reaction NiO(tmeda)* → Ni(tmeda)* + O* on Ni(111), tmeda: tetramethylethylenediamine by RPBE//rev-vdW-DF2 (remark: this method puts whole depositions too far uphill) → surface reaction energy ΔE, each adsorbate in its own cell -0.07 eV
O_i near the a-HfO2/a-InGaZnO4 interface, site 0.7 Å deep on the a-InGaZnO4 side of interface 2, coordination 1 Hf + 1 In + 1 O for q = +1, 2 Hf + 1 In for q = -2 by HISS (remark: one site in one model; the same calculation in HSE06 missed its lab check) → effective Hubbard correlation energy U of the defect at charge 0 1.57 eV
pristine bixbyite-type Y2O3(111), surface Y atom (bonded to 5 O, and to O of the adsorbate; 1.2 Å below the adsorbate-free surface's top heavy atom; one of 2 alike) beside intact adsorbed HCOOH, adsorption density 0.52 nm⁻² by HSE06 ΔSCF on r2SCAN+rVV10 geometries (remark: its lab check passed, but had no case like this; at best metastable, as a reacted form is lower; less sure for a transition metal in a compound) → Y 3d5/2 relative binding energy (substrate line set to zero) 0.24 eV
monoclinic ZrO2 in P21/c, Pd on Zr's site, charge +2, spin 1, about C1 symmetry, nucleus: O with 3 Zr at 2.17 to 2.25 Å, 2.61 Å from the atom with the most spin by r2SCAN on HSE06 geometries (remark: a lower, rearranged state exists) → ¹⁷O quadrupole coupling constant -11.8 MHz, net spin within the atom's Voronoi cell 0.727 electrons
beta-Ga2O3 in C2/m, Li on Ga's site next to S on O's site, charge -1, spin 1/2, on the Ga site with 4 O at a mean 1.84 Å and the O site with 3 Ga at a mean 1.91 Å, about Cs symmetry, nucleus: Ga with 5 O at 1.94 to 2.13 Å and 1 S at 2.30 Å, 2.3 Å from the atom with the most spin, mean of 2 alike by HSE (remark: this charge is never the stable one; the isotropic part lacks core polarization) → isotropic hyperfine parameter a(⁶⁹Ga) -70.9 MHz, Ga-69 dipolar hyperfine constant A_dip (A∥ = A_iso + 2A_dip) -1.26 MHz
α-cristobalite SiO2(101) surface with 4.9 single silanol groups per nm², band of the bend of OH bonded to Si (mixed with the umbrella of CH3 bonded to Si; the higher in wavenumber of 2 such; one mode per cell) at the reacting site after the step O-H* + SiMe2(NMe2)2 → O-SiMe2(NMe2)* + HNMe2, simulation cell of 1.6 nm² by r2SCAN+rVV10 (remark: the product may have lower forms) → contribution of the assigned motion to the band 51 %
hexagonal La2O3 in P-3m1, Si on La's site next to Sr on La's site, charge +1, spin 1/2, about C1 symmetry, nucleus: La with 7 O at 2.35 to 2.70 Å, 2.7 Å from the atom with the most spin by HSE (remark: a lower, rearranged state exists; the isotropic part lacks core polarization) → smallest-magnitude principal value of the HFC tensor A(¹³⁹La) -11.1 MHz, ¹³⁹La A-tensor principal component (intermediate in magnitude) -12.5 MHz, eigenvalue of the ¹³⁹La hyperfine interaction tensor with the largest absolute value -16.8 MHz
gas-phase protolysis TiCpCl3 + CH3OH → Ti(CH3O)Cl3 + CpH by PBE0-D3(BJ)//ωB97X-D3(BJ) (remark: the same calculation in ωB97M-V missed its lab check on transition metals' reaction enthalpies) → enthalpy of reaction at 298 K 14.8 kJ/mol
HCHO(ads) → CH2(ads) + O(ads) on acetylacetonate-covered Mo(110) (2.3 ligands/nm²), 1.75 nm² cell, acac: acetylacetonate by r2SCAN+rVV10//rev-vdW-DF2 (remark: the same calculation in rev-vdW-DF2 missed its lab check on clean surfaces' barriers; the layer has a lower arrangement that the search missed) → forward barrier E_a,fwd, referenced to the adsorbed reactant 0.54 eV
bare monoclinic WO3(001), ordered monolayer of the thiol C6HF5S (R-SH → RS* + H*, R = pentafluorophenyl, H* on a surface anion) by r2SCAN+rVV10 on rev-vdW-DF2 geometries (remark: not checked against measurements; a small difference, which magnifies errors; at one density or more, protons moved, so the layer isn't quite the equation's product) → reaction energy per additional molecule as coverage goes from 1.84 to 3.69 nm⁻² (negative if favourable) -1.1 eV
cubic BAs in F-43m, no. 216, Co at an interstitial site (Co_i), charge state +1, 2 unpaired electrons, free-carrier scattering neglected, defect concentration 1 × 10²⁰ cm⁻³, T = 300 K, RTA by HSE06 (partly with r2SCAN force constants) + T-matrix and Boltzmann transport (remark: the same calculation in r2SCAN missed its lab check on dopants that give free carriers; leaves out scattering by the defect's spin or reorientation; from a small supercell, whose images affect the defect strongly) → phonon frequency at 50% cumulative lattice thermal conductivity 2.6 THz, phonon mean free path at 50% cumulative thermal conductivity 540 nm
orthorhombic Sb2Se3 in Pnma, Bi on Sb's site, on the 4c site with 6 Se neighbours at a mean 2.95 Å by HSE (remark: a charge may not be stable; a further charge may be stable) → highest thermodynamically stable charge state 2 e, lowest stable charge state 0.00 e